## a shorted capacitor of tetragonal (P4mm) BaTiO3 (001) on SrO-ended SrRuO3(001) and under Pd(001), 17 cation planes thick, ending in TiO2, cubic perovskite SrRuO3 and fcc Pd strained to fit the film, abrupt single-domain model, polarized away from the top interface, at the interface that the polarization points toward
r2SCAN+rVV10 results
remark: not checked against measurements
areal density of Ti(film)–O(electrode) contacts: 6.4 per nm²
shortest Ti(film)–O(electrode) distance: 1.82 angstrom
average Ti–O contact length (Ti in the film, O in the electrode): 1.82 angstrom
areal density of O(film)–Sr(electrode) contacts: 25.4 per nm²
shortest O(film)–Sr(electrode) distance: 2.83 angstrom
average O–Sr contact length (O in the film, Sr in the electrode): 2.83 angstrom